Calculated properties

AgSnO5P in C2/c, native silver interstitial by HSE (remark: further charges may be stable) -> transition level above valence band (+1/0) 3.14 eV, transition level below conduction band (+1/0) 0.06 eV
ZnCd2Se2S in Cmc21, hydrogen in an interstitial position by HSE -> transition level above valence band (+1/-1) 1.81 eV, transition level below conduction band (+1/-1) 0.21 eV
cubic scandium(III) oxide, defect pair of substitutional zirconium on the scandium site and a missing scandium atom by HSE (remark: at or just beyond a band edge in HSE06) -> transition level above valence band (-2/-4) 5.80 eV, transition level below conduction band (-2/-4) -0.10 eV
Ag2CdGeTe3Se in Cm, F on Se's site by HSE -> transition level above valence band (+1/0) 0.63 eV, transition level below conduction band (+1/0) 0.01 eV
beta-silicon nitride, defect pair of substitutional carbon on the silicon site and a missing nitrogen atom by HSE (remark: C_Si–v_N can rearrange into a lower defect) -> transition level above valence band (+3/+1) 0.79 eV, transition level below conduction band (+3/+1) 4.98 eV, transition level above valence band (+1/0) 3.11 eV, transition level below conduction band (+1/0) 2.67 eV, transition level above valence band (0/-1) 3.66 eV, transition level below conduction band (0/-1) 2.12 eV
Ca3TeO6 in P21/c, Cl on O's site, site 4e at 0.26 0.73 0.43 by HSE -> transition level above valence band (+1/0) 3.92 eV, transition level below conduction band (+1/0) 1.53 eV, transition level above valence band (0/-1) 3.98 eV, transition level below conduction band (0/-1) 1.47 eV
CdMg5O6 in C2/m, substitutional chlorine on the oxygen site, site 8j at 0.24 0.18 0.24 by r2SCAN with HSE06 band edges -> transition level above valence band (+1/0) 4.53 eV, transition level below conduction band (+1/0) 0.03 eV
BeZnSe2 in I-42d, native selenium interstitial by r2SCAN with HSE06 band edges -> transition level above valence band (+2/+1) 0.26 eV, transition level below conduction band (+2/+1) 3.35 eV, transition level above valence band (+1/0) 0.57 eV, transition level below conduction band (+1/0) 3.04 eV, transition level above valence band (0/-2) 3.20 eV, transition level below conduction band (0/-2) 0.41 eV